1. BN (No. 216), Se<sub>N</sub>: DFT-HSE06 distance between Se and its nearest neighbor B in the +1 charge state 1.84 angstrom, displacement of Se from the lattice site in charge state +1 0.00 angstrom